Computed values

amorphous mixed oxide of indium, gallium and zinc in the atomic proportions 1:4:1, In atom (bonded to 5 O; 3.96 Å from the defect) at an O vacancy (charge 0; the missing O was bonded to 1 In and 2 Ga; nearest metals Ga at 1.8 Å, In at 1.8 Å, Ga at 2.6 Å, Ga at 3.3 Å and Ga at 3.3 Å); LAK on r2SCAN geometries (remark: such values missed their lab check, which had only other elements; a learned potential made the glass); quadrupole coupling constant C_Q of ¹¹⁵In: -155 MHz
rutile GeO2 (P42/mnm) doped with Cl on 1.04% of the O sites (7.5×10²⁰ cm⁻³), neutral dopants on a regular lattice, r2SCAN cell of the dopant-free crystal, SOC off; TASK on r2SCAN geometries (remark: not checked against measurements); carrier group velocity at the Fermi surface divided by that of the pristine host band, corrected for the array's zone folding: 0.97; Bloch spectral weight of the unfolded band at the Fermi level EF: 96 %; Cl contribution to the band at the Fermi level: 1.2 %; band weight on replaced host atom (undoped, at FS): 0.4 %
transition state for gas-phase ligand exchange between Ta(CH3O)5 and SiH2Cl2 to give Ta(CH3O)4Cl and SiH2ClOCH3, singlet PES, step 2/2; ωB97X-D3(BJ); Ta-O internuclear distance for the bond broken in going from reactants to products: 2.18 Å; Ta–O Mayer BO (bond cleaved in the reaction): 0.40; Si-Cl internuclear distance for the bond broken in going from reactants to products: 2.28 Å; Si–Cl Mayer BO (bond cleaved in the reaction): 0.72; Ta–Cl distance (bond formed in the reaction): 2.59 Å; Ta-Cl MBO (bond formed on reaction): 0.46
polar Pca2₁ phase of Hf0.5Zr0.5O2 doped with N on 3.12% of anion sites and compensated by vacancies on 1.56% of O sites, biaxially strained (0%) (001) film, single Hf16Zr16O61N2 SQS, coherent polarization reversal by exchange of the polar and nonpolar spacer layers; r2SCAN+rVV10; average relative displacement of anions and cations on polarization reversal: 0.553 Å; path-averaged Z* per anion: -1.99 e
monoclinic ZrO2 in P21/c, No. 14, Cl_O–N_O center, charge +1, spin 1/2, on the O site with 3 Zr at a mean 2.09 Å and the O site with 3 Zr at a mean 2.09 Å, about C1 symmetry, nucleus: O with 4 Zr at 2.19 to 2.31 Å, 2.89 Å from the atom with the most spin; PBEsol on HSE06 geometries (remark: this charge is never the stable one); ¹⁷O hyperfine coupling (Axx + Ayy + Azz)/3: -5.61 MHz; uniaxial hyperfine constant b of the oxygen-17 nucleus (A∥ = a + 2b): -3.23 MHz; ¹⁷O quadrupole coupling constant: 0.75 MHz; Voronoi spin population of the atom: 0.021 electrons
beta-Si3N4, vanadium-on-Si substitution, charge -1, spin 1, about Cs symmetry, nucleus: N with 2 Si at 1.69 Å and 1 V at 1.94 Å, 1.94 Å from the atom with the most spin; HSE; a_iso(¹⁴N): -4.62 MHz; dipolar hyperfine coupling T of ¹⁴N (A∥ = A_iso + 2T): 0.10 MHz; Voronoi spin population of the atom: 0.028 electrons; s-orbital spin population in the atom's PAW sphere: -0.003 electrons; atomic p spin population ρp (PAW sphere): -0.002 electrons
2-atom Pd nanocluster on Mo(110) with O occupying threefold hollows in a (2×1) superstructure at 50% of a monolayer, lowest-energy structure found, surface reactions included; GGA-PBEsol (remark: the same calculation in r2SCAN+rVV10 missed its lab check; may include a change of the surface itself; it reacts with the surface, and a lower structure may well be missing); average adatom–adatom binding energy per atom of the cluster, isolated-adatom reference (positive = attractive): 0.24 eV; formation energy per atom with respect to bulk metal: 0.26 eV; energy released per atom on forming the adsorbed cluster from free gas-phase atoms (positive if exothermic): 4.19 eV
tetragonal P4mm PbZr0.5Ti0.5O3(001) ferroelectric capacitor with V(001) electrodes under short-circuit boundary conditions, 17 cation planes thick, ending in (Zr,Ti)O2, ordered alloy, bcc V strained to fit the film, abrupt single-domain model, planes counted from the interface that the polarization points away from; r2SCAN+rVV10 (remark: not checked against measurements; the electrode is strained by up to 5.3%); out-of-plane polar offset Δz(cation–anion) at cation plane 7: 0.36 Å; out-of-plane polar offset Δz(cation–anion) at cation plane 8: 0.48 Å; out-of-plane polar offset Δz(cation–anion) at cation plane 9: 0.35 Å; out-of-plane polar offset Δz(cation–anion) at cation plane 10: 0.47 Å; out-of-plane polar offset Δz(cation–anion) at cation plane 11: 0.35 Å; out-of-plane polar offset Δz(cation–anion) at cation plane 12: 0.47 Å
amorphous In-Ga-Zn oxide (In:Ga:Zn = 2:1:3), Zn atom (neighbours O at 1.92, 1.96 and 1.99 Å; H at 1.65 Å; nearest metal Zn at 2.59 Å; 1.65 Å from the defect) at interstitial H (charge -1; as H on metal; nearest metals Zn at 1.6 Å, Zn at 1.7 Å, Ga at 2.5 Å, Zn at 2.5 Å and Ga at 3.0 Å); HSE06 on r2SCAN geometries (remark: such values missed their lab check; a learned potential made the glass; usually not the lowest form at this charge); QCC C_Q for Zn-67: 18.9 MHz; EFG asymmetry parameter η: 0.44
O dangling bond (backed by one Al and one H) with Cl in place of the O near the interface of amorphous Al2O3 on monolayer WSe2, within non-crystalline Al2O3, 0.8 Å from interface no. 2; HSE06+D3(BJ) (remark: one site in one model; not checked against measurements); passivation reaction energy (negative if exothermic) exchanging atoms with Cl2 molecules and O2 molecules (Fermi level at mid-gap of monolayer WSe2): 0.58 eV
one Ca atom on free-standing monolayer 1H-MoSe2 with one Mo vacancy, where it lands, in a periodic sheet of 80 atoms; r2SCAN+rVV10; ε_HOMO relative to E_vac on the atom's side: -4.49 eV; LUMO level, with the atom-side vacuum level as zero: -4.12 eV
In2O3 in Ia-3, No. 206, bixbyite, sheared along [11-1] on (011) planes, other stresses held at zero; r²SCAN; E_strain at shear strain γ = 1.4%: 0.5 meV per atom; E_strain at shear strain γ = 3.5%: 3.2 meV per atom; E_strain at shear strain γ = 7%: 12.8 meV per atom; E_strain at shear strain γ = 10.5%: 28.5 meV per atom; E_strain at shear strain γ = 14%: 50.1 meV per atom; E_strain at shear strain γ = 17.5%: 77.3 meV per atom
In segregated to the coincidence interface between Ru(0001) and O-terminated alpha-quartz SiO2(0001), site of lowest segregation energy, one solute atom per 0.82 nm², near-coincidence match of 13:4 surface cells, in-plane rotation 13.9°, misfit accommodated by straining SiO2 -0.9% and -0.9%; r²SCAN (remark: an idealized interface, with no sites tried inside the SiO2); minimum In-O distance from the solute: 2.29 Å; minimum In-Ru distance from the solute: 2.81 Å; minimum In-Si distance from the solute: 3.09 Å; Bader charge on the In solute atom: 1.16 e; atomic volume of the In solute (Voronoi): 15.2 Å^3
decomposition of surface-bound Al(CH3)Cl2 to surface-bound AlCl2 and CH3 on aluminum-terminated Ni2Al3(10-11); RPBE//rev-vdW-DF2; barrier height from the adsorbed reactant to the transition state: 0.66 eV; transition-state level on the energy profile, with the gas-phase reactant as zero: -0.95 eV
MgO in Fm-3m, No. 225, B_Mg–Ti_Mg center, minimum-energy configuration at every charge state; HSE (remark: the supercell may bias an open shell's anisotropy; not checked against measurements); lowest (most negative or least positive) strain derivative of the formation energy among defect orientations, (001) biaxial tension, charge state +1, Fermi level at the valence band maximum: -101 meV/%; maximum dE_f/dε over defect orientations for biaxial tensile strain in the (001) plane, q = +1, EF at the VBM: -88 meV/%; strain derivative of the defect formation energy for uniaxial stress along [110] (tensile strain positive), charge state +1, EF at the VBM, minimum over defect orientations: -74 meV/%; upper limit over orientations of the formation energy vs. tensile strain slope, uniaxial stress along [110], charge +1, Fermi energy at the valence band edge: -10 meV/%
SiGe (F-43m) with V replacing 1.56% of the Si atoms (3.7×10²⁰ cm⁻³), ordered alloy, periodically repeated neutral dopants, lattice constants fixed at the undoped r2SCAN values, no SOC; LAK on r2SCAN geometries (remark: not checked against measurements); carrier group velocity at the Fermi surface divided by that of the pristine host band, corrected for the array's zone folding: 0.79; Bloch spectral weight of the unfolded band at the Fermi level EF: 82 %; V contribution to the band at the Fermi level: 12 %; band weight on replaced host atom (undoped, at FS): 0.6 %